{"formula": "YC2 on BP(110)", "xc": "r²SCAN with HSE06 band edges", "remark": "this method failed its lab check", "n-type Schottky barrier height [eV]": 1.43, "p-type Schottky barrier height [eV]": 0.51}
{"formula": "PtPb4 on AlGaAs2(001)", "xc": "r2SCAN", "interface energy [J m-2]": 0.68}